Calculated properties

formula, symmetry, case, theory, result
SnCu2BeTe4, "I-4, #82", -2.4% uniaxial strain parallel to [100], DFT-HSE06, "theoretical direct gap E_g,dir 1.024 eV; elastic strain energy 2.349 meV atom⁻¹; tension-positive uniaxial stress -1.131 GPa"
VWTa2S8, "Pmm2, #25", -, rVV10, lowest Γ-point phonon frequency excluding acoustic modes (imaginary reported as negative) 21.29 cm-1